silicon [No. 227], silicon recoil atom, 144-atom simulation box at 0 K, 4 bonded Si neighbours, knock-on along [1 -0.62 0.12] at 43° to the direction towards one of them, Si atom 3.7 Å forward along the recoil axis and 1.0 Å off it by r2SCAN molecular dynamics -> max. PKA displacement (E_PKA = 17.2 eV) 4.88 Å
AlN [P63mc], recoiling N atom, wurtzite structure, bonded to 4 Al, 192-atom cell at 0 K, kicked about 3° off the line of one of its bonds, towards that neighbour, 3° from pointing at a bonded neighbour, 71° from the c axis, on a line that passes 0.1 Å from the Al atom 1.9 Å ahead by r2SCAN molecular dynamics -> max. PKA displacement (E_PKA = 35.7 eV) 1.73 Å, max. PKA displacement (E_PKA = 39.1 eV) 1.79 Å, max. PKA displacement (E_PKA = 42.8 eV) 1.85 Å
magnesia [No. 225], magnesium recoil atom, PKA bonded to 6 O, 184-atom supercell, T = 0 K, recoil about 3° off [211] and 37° from the direction to a bonded neighbor, impact parameter 1.1 Å with the O atom 3.5 Å ahead by r2SCAN molecular dynamics -> max. PKA displacement (E_PKA = 35.7 eV) 2.53 Å, max. PKA displacement (E_PKA = 42.8 eV) 2.79 Å, max. PKA displacement (E_PKA = 51.4 eV) 3.28 Å, max. PKA displacement (E_PKA = 56.3 eV) 3.59 Å, max. PKA displacement (E_PKA = 61.6 eV) 3.87 Å